Be4CuCd (F-43m), point defect Cu_Be^{×}, 24-site supercell / PBE / mean outward NN displacement Δr around the defect 0.032 Å / maximum change in position of a host atom 0.055 Å
Li2Zn (Cm), point defect V_Li^{×} (site 2 of 2), 27-site supercell / PBE / mean outward NN displacement Δr around the defect -0.030 Å / maximum change in position of a host atom 0.082 Å
Ge2SbGaTe5 (P3m1), point defect Te_Ga^{×}, 36-site supercell / rev-vdW-DF2 / mean outward NN displacement Δr around the defect 0.133 Å / maximum change in position of a host atom 0.188 Å
MgSn2Br6 (P-31m), point defect V_Br^{×}, 27-site supercell / PBEsol / mean outward NN displacement Δr around the defect -0.210 Å / maximum change in position of a host atom 0.476 Å
LaY (R3m), point defect V_La^{×} (site 2 of 3), 24-site supercell / r2SCAN / mean outward NN displacement Δr around the defect 0.001 Å / maximum change in position of a host atom 0.056 Å
Sb4SSe3I4 (Pm), point defect V_Sb^{×} (site 2 of 4), 24-site supercell / PBE+D3(BJ) / mean outward NN displacement Δr around the defect -0.469 Å / maximum change in position of a host atom 2.040 Å
Hf2TiSnO8 (Immm), point defect V_O^{×} (next to 2 Hf and 1 Sn), 24-site supercell / PBEsol / mean outward NN displacement Δr around the defect -0.093 Å / maximum change in position of a host atom 0.531 Å
boron nitride (P-6m2), point defect V_N^{×} (site 1 of 2), 36-site supercell / rev-vdW-DF2 / mean outward NN displacement Δr around the defect -0.072 Å / maximum change in position of a host atom 0.072 Å